Simulation summary

the fourth transition state in the aqueous cleavage of the Si-N bond of Si(NHSiH3)(NH2)2-NH2 (a cluster model of silicon nitride) by HF with HCl, 3 further explicit waters, etchant at 1 mol/L, its parts already together, associative path; at this point: Si-F forms by B3LYP-D4/C-PCM => Si-N distance (bond to the leaving group) 1.892 Å, magnitude of the imaginary frequency 102 cm-1, Si-F distance (forming bond) 2.728 Å, angle between the forming bond and the bond to the leaving group 68 degrees
amorphous HfO<sub>2</sub> slab, bare before O was replaced by 2 Cl at 0.8 per nm², recoil ejection of Hf from the surface, kick along the outward normal to the Hf atom, which has 5 Hf-O and 1 Hf-Cl bonds to the surface and lies 1.50 Å below the highest atom, 1.19 nm² cell at 0 K, one trajectory after a recoil of 18.69 eV, the departing fragment being the kicked atoms with any ligands that hung on them, less any that have broken away by r²SCAN molecular dynamics (remark: a learned potential made the glass) => rise of the departing fragment (at 113.92 fs) 3.50 Å, rise of the departing fragment (at 150.38 fs) 4.04 Å, rise of the departing fragment (at 183.37 fs) 4.53 Å, rise of the departing fragment (at 226.39 fs) 5.02 Å, rise of the departing fragment (at 286.26 fs) 5.53 Å
wet-chemical oxidation of the Ge-Ge bond in a Ge(OH)<sub>3</sub>-GeH<sub>3</sub> cluster representing germanium by aqueous ClO⁻, 3 further explicit waters, etchant at 1 mol/L, one-step oxidation by PBE0-D3(BJ)/SMD//B3LYP-D4 (remark: this method missed its lab check) => Gibbs energy of the reactant complex relative to the separated reactants (25 °C) 22.5 kJ/mol, Gibbs energy of the transition state relative to the separated reactants (2 Ge-O bonds form, Ge-Ge breaks and O-Cl breaks, 25 °C) 67.6 kJ/mol, Gibbs energy of the product complex relative to the separated reactants (25 °C) -323.6 kJ/mol
amorphous InGaZnO_x (In/Ga/Zn molar ratio 4/1/1), O atom (neighbours Ga at 1.83 Å (which has 4 O), In at 2.06 Å (5 O), In at 2.11 Å (5 O); 2.66 Å from the defect) at an O vacancy (charge +2; the missing O was bonded to 2 In and 1 Ga; nearest metals In at 2.3 Å, Ga at 2.6 Å, In at 2.8 Å, Zn at 3.0 Å and In at 3.8 Å) by r²SCAN ΔSCF (remark: not checked against measurements; a learned potential made the glass; without the cell's charged background, about 0.2 eV higher per unit of positive charge) => core-level O 1s binding-energy shift (relative to its element's mean in the defect-free film) 0.24 eV
amorphous HfO<sub>2</sub> film on amorphous InGa<sub>3</sub>Zn<sub>2</sub>O<sub>8</sub>, O atom (bonded to 1 Sn at 1.92 Å, 1 Ga at 1.92 Å and 1 In at 2.07 Å; bonded to the added Sn; 2.3 Å into the amorphous InGa3Zn2O8 from the interface) at Sn on Ga's site with added H (charge +2; 2.3 Å into the amorphous InGa3Zn2O8 from the interface) in a stack by HSE06 ΔSCF (remark: atoms' shifts narrowly missed their lab check; one small model of the interface; includes a wider rearrangement of the stack; atoms move off their sites) => core-level O 1s binding-energy shift (relative to the mean line inside the amorphous InGa3Zn2O8 without the defect) -0.04 eV
TiSi [Pnma], Al on Ti's site by optB86b-vdW on r²SCAN geometries (remark: not checked against measurements) => solution energy (against bulk Al and bulk Ti) 2.74 eV
wurtzite GaN, boron-on-gallium substitution paired with a beryllium-on-gallium substitution, charge 0, spin 1/2, about Cs symmetry, nucleus: Ga with 4 N at 1.94 to 1.98 Å, 4.02 Å from the atom with the most spin, mean of 2 alike by r²SCAN on HSE06 geometries (remark: the isotropic part lacks core polarization; in a test radical the isotropic part was over 25% off the all-electron value) => isotropic ⁶⁹Ga hyperfine coupling a 1.93 MHz, axial ⁶⁹Ga hyperfine coupling b (A∥ = a + 2b) 2.85 MHz
In vacancy near the Al<sub>2</sub>O<sub>3</sub>/As-terminated In<sub>0.5</sub>Ga<sub>0.5</sub>As(001) interface, 2.3 Å into the In0.5Ga0.5As from interface 2, the lower As-terminated (001) face of In0.5Ga0.5As against Al2O3, at a site bonded to 4 As by DFT (r2SCAN) (remark: one site in one model; shallow levels aren't counted; the defect moves or rebonds away from this site) => stable charge across the gap of In0.5Ga0.5As 1 e
hexagonal BN, antisite boron on the nitrogen sublattice paired with a magnesium-on-boron substitution, at the measured lattice, charge +2, spin 1/2, about Cs symmetry, nucleus: B with 2 N at 1.42 to 1.48 Å, 2.9 Å from the atom with the most spin, mean of 2 alike by hybrid DFT (HSE06) (remark: in a test radical the isotropic part was over 25% off the all-electron value) => principal ¹¹B hyperfine value (smallest in size) -3.25 MHz, principal ¹¹B hyperfine value (middle in size) -6.99 MHz, principal ¹¹B hyperfine value (largest in size) 9.80 MHz, core-polarization part of the isotropic ¹¹B hyperfine coupling -3.35 MHz
additional Ni atom in BPSG containing three B and two P atoms for every 14 Si atoms, charge -1, Fermi level at mid-gap, mean over cells' lowest sites by DFT (r2SCAN) (remark: not checked against measurements; the glass is a bond-switching model) => solution energy (against bulk Ni) 3.55 eV, solution energy (against a free Ni atom) -1.04 eV
near-interface V_N, SiO<sub>2</sub> on the polar faces of Al<sub>0.25</sub>Ga<sub>0.75</sub>N, 5.8 Å into the Al0.25Ga0.75N from interface 2, the N face, (000-1), of Al0.25Ga0.75N against SiO2, at a site bonded to 2 Al + 2 Ga by hybrid DFT (HSE06) (remark: one site in one model; a metastable level; includes a wider rearrangement of the stack; this method missed its lab check) => vertical level above valence band of Al0.25Ga0.75N (charge +2 to +1) 1.81 eV, relaxation energy after the vertical transition (charge +2 to +1) 1.09 eV, vertical level above valence band of Al0.25Ga0.75N (charge +1 to +2) -0.21 eV, relaxation energy after the vertical transition (charge +1 to +2) 0.93 eV, mass-weighted displacement ΔQ between the charge states (+2/+1) 3.9 amu^½ Å
monoclinic As<sub>2</sub>Se<sub>3</sub> [#12], calcium-on-arsenic substitution, on the 4i site with 6 Se neighbours at a mean 2.68 Å by hybrid DFT (HSE06) => distance from the Ca atom to its nearest neighbour, Se (charge -1) 2.85 Å, displacement of the Ca atom from the lattice site (charge -1) 0.20 Å